Simulation summary

With DFT-r2SCAN, we obtain for Cs3AuSeS [R3c] (remark: without LO-TO splitting) a highest zone-center phonon frequency of 330 cm-1.
Calculations on Si<sub>2</sub>Ge<sub>3</sub>C [Imm2] (biaxial ε<sub>∥</sub> = +1%, (001) plane) with DFT-r2SCAN (remark: without LO-TO splitting) yield a highest zone-center phonon frequency of 643 cm-1.
Calculations on Pd<sub>3</sub>Au [I4/mmm] (biaxial ε<sub>∥</sub> = -2.25%, (100) plane) with DFT-PBEsol (remark: without LO-TO splitting) yield a highest zone-center phonon frequency of 222 cm-1.
With DFT-HSE06, we obtain for LaRhGe [P-6m2] (remark: without LO-TO splitting) a highest zone-center phonon frequency of 217 cm-1.